Simulation summary

| crystal | symmetry | theory | remark | mixing enthalpy with respect to P6/mmm NbB2 and P6/mmm WB2 [meV per atom] |
|---|---|---|---|---|
| NbW2B6 | R-3m, rhombohedral | r2SCAN-L | doubtful: it includes the strain energy of another functional's geometry | -19.82 |